Computed values

According to harmonic transition-state theory on r2SCAN+rVV10//rev-vdW-DF2, nitrogen transfer from HCN* to the Sc/Si-terminated ScSi(010) surface (c < a < b axis convention) to give CH* and N* (remark: the same calculation in rev-vdW-DF2 missed its lab check on barriers) has a log10 of the rate constant of the forward reaction in s⁻¹ at 200 °C of 3.9, a log10 of the rate constant of the forward reaction in s⁻¹ at 300 °C of 5.5, a log10 of the rate constant of the forward reaction in s⁻¹ at 400 °C of 6.5 and a base-10 logarithm of the reactive sticking coefficient at 300 °C of 0.0.
According to LAK on r2SCAN geometries, an O atom (bonded to 2 In and 1 Ga; 2.69 Å from the defect) at interstitial H (charge -1; as H on metal; nearest metals Ga at 1.6 Å, In at 2.1 Å, Ga at 3.0 Å, Ga at 3.1 Å and Ga at 3.4 Å) in indium gallium oxide (amorphous, 2 In per 1 Ga) (remark: such values missed their lab check; a learned potential made the glass; usually not the lowest form at this charge) has an oxygen-17 quadrupolar coupling C_Q of 4.23 MHz.
According to r2SCAN on HSE06 geometries, the La_Zr-Y_Zr complex in ZrHfO4 [Pc] (polar orthorhombic phase, Hf and Zr in alternate (001) planes, charge -1, spin 1/2, about C1 symmetry, nucleus: Hf with 7 O at 2.03 to 2.29 Å, 4.04 Å from the atom with the most spin) (remark: this charge is never the stable one; the isotropic part lacks core polarization) has an A_iso(¹⁷⁷Hf) of 16.5 MHz and a dipolar ¹⁷⁷Hf hyperfine coupling constant T (A∥ = a_iso + 2T) of 4.82 MHz.
According to rev-vdW-DF2, adsorbed CH3CH2OH → adsorbed CH3CH2O + adsorbed H on Ir(111) bearing 2.5 Me-amd ligands per nm² (1.61 nm² cell, Me-amd: N,N'-dimethylacetamidinate) has a length of the breaking O-H bond in the transition state of 1.39 Å, a magnitude of the imaginary vibrational wavenumber at the saddle point, slab kept rigid of 964 cm⁻¹, a net adsorbate charge at the transition state from Bader analysis of -0.24 e and a zero-point energy correction to the forward activation energy of -0.19 eV.
According to HSE06 ΔSCF, a Ga atom (bonded to 3 O at 1.78 to 1.89 Å and 1 N at 1.96 Å; bonded to the added N; 4.2 Å into the amorphous InGaZnO4 from the interface) at an O vacancy with added N (charge +4; spin moment 1 μB; 3.4 Å into the amorphous InGaZnO4 from the interface) in a stack of amorphous Al2O3 on amorphous InGaZnO4 (remark: atoms' shifts narrowly missed their lab check; one small model of the interface; the mean of any spin-split line; includes a wider rearrangement of the stack; an unsure alignment; atoms move off their sites; the defect has rebonded away from its first site) has a Ga 2p binding energy shift with respect to the same atom without the defect of 0.68 eV.
According to optB86b-vdW on r2SCAN geometries, dissolved Ti in Al [Fm-3m] (remark: the same calculation in r2SCAN missed its lab check on differences between solutes) has an equilibrium activation enthalpy of vacancy-assisted diffusion, with its most stable site as the zero of energy of 1.96 eV.
At the r2SCAN molecular dynamics level, a recoiling Ga atom in GaP [F-43m] (bonded to 4 P, 144-atom cell at 0 K, kicked along [-1 -0.72 0.65], 11° from pointing at a bonded neighbour, on a line that passes 0.5 Å from the P atom 2.3 Å ahead) (remark: not checked against measurements; from the kinematics of one head-on collision with a free atom) shows a threshold H ion energy for any lasting displacement damage of 292 eV, a threshold He ion energy for any lasting displacement damage of 79.9 eV, a threshold B ion energy for any lasting displacement damage of 35.3 eV, a threshold F ion energy for any lasting displacement damage of 24.4 eV, a threshold Ar ion energy for any lasting displacement damage of 17.7 eV and a threshold As ion energy for any lasting displacement damage of 16.4 eV.
At the optB88-vdW on rev-vdW-DF2 geometries level, an ordered monolayer of the phosphonic acid C12H11O3P (R-PO(OH)2 → RPO3H* + ½ H2, R = biphenyl-4-yl) on Ta(110) (clean surface) (remark: this kind of calculation missed its lab check; at one density or more, a proton has passed between the heads, so the equation gives their average form) shows a packing density with the lowest energy per molecule among 3.72, 4.35 and 5.21 of 3.72 molecules/nm².
According to r2SCAN+rVV10//rev-vdW-DF2, the elementary step RhCl(PF3)2* + Al* → Rh(PF3)2* + AlCl* on Rh(100) (remark: this method puts whole depositions too far uphill; a bond is so stretched that an adsorbate may be little more than its pieces; a ligand is bound by another atom than usual) has an energy of reaction with all species adsorbed separately of -0.55 eV.
According to LAK on r2SCAN geometries, an O atom (bonded to 1 In and 2 Ga; 3.56 Å from the defect) (the higher in coupling of 2 such) at an O vacancy holding two H (charge +2; as one H on metal and a hydroxyl; the missing O was bonded to 1 In, 1 Ga and 1 Zn; nearest metals Zn at 1.9 Å, Ga at 2.1 Å, In at 2.9 Å, Ga at 3.3 Å and Ga at 3.3 Å) in amorphous mixed oxide of indium, gallium and zinc in the atomic proportions 1:2:1 (remark: such values missed their lab check; a learned potential made the glass) has an oxygen-17 quadrupolar coupling C_Q of 4.76 MHz.
At the r2SCAN+rVV10 level, initially bare W(110), after adsorbing 10.6 N per nm² (0.85 nm² cell) (remark: a rebuilt layer, which a real surface needn't reach) shows a mean Bader charge before modification of surface W bonded to 2 N of the added atoms of -0.07 e, a mean Bader charge of surface W bonded to 2 added N, after modification of 0.73 e, a ⟨d(W–W)⟩ of the intact back bonds before modification for surface W bonded to 2 of the added N atoms of 2.716 Å and a mean bond distance from surface W carrying 2 added N to its back-bonded W neighbors, intact bonds, after modification of 2.800 Å.
According to HSE06 ΔSCF on r2SCAN+rVV10 geometries, an N atom (in C6H18N3Zr; bonded to 2 C and Zr; one of 2 alike) of reacted Zr(NMe2)4 (split into C6H18FN3Zr (with F from the slab, on O and Si) and C2H6N (on Si)) on α-cristobalite SiO2(101) at a surface fluorine coverage of 4.9 nm⁻² (at a coverage of 0.61/nm²) (remark: not checked against measurements; other products may be lower) has a ΔE_b(N 1s) vs. gas-phase Zr[N(CH3)2]4 (N bonded to 2 C and Zr) of 1.32 eV.